Simulation summary

Formula	Symmetry	System	Theory	Result
FeMn3Ge2(011) slab	Ibam, No. 72	-	DFT (r2SCAN)	work function Φ 4.46 eV
TiAl2NiO6	R3, No. 146	neutral vacancy on the O sublattice, oxygen-rich environment	r²SCAN+U	formation enthalpy 6.17 eV